- melt-quenched amorphous InGaZnO4 (quench rate 3 K/ps), O atom (bonded to 1 In, 1 Ga and 1 Zn; 1.66 Å from the defect) at interstitial H (charge -1; as a hydroxyl; nearest metals Ga at 2.5 Å, Zn at 2.5 Å, In at 2.6 Å, In at 2.6 Å and Zn at 3.3 Å): LAK on r²SCAN geometries (remark: such values missed their lab check; a learned potential made the glass; it may ionize in a larger cell; metals trap two of the electrons, and in HSE06 such forms are almost never as stable as charge +1) oxygen-17 quadrupolar coupling C_Q 4.31 MHz